DFT results

| Crystal | Symmetry | Functional | Remark | Mn–neighbour distance averaged over the 4 closest atoms [Å] |
|---|---|---|---|---|
| Sc2Co2MnFeGe4 | C222 | r2SCAN | not the ground state | 2.407 |
| Ca3MnCuO5 | Imm2 | r2SCAN | - | 1.894 |